Calculated properties

## 1T-NbSe2 (P-3m1)
r2SCAN+rVV10 results
density of states within about 0.4 eV of the Fermi level: 0.541 states/eV per atom

## Au$_3$Mg$_2$Zn$_3$ (Amm2, No. 38), on the lattice of Mg2Ir3Zn3
r2SCAN+SOC results
calculated band gap: 0.0 eV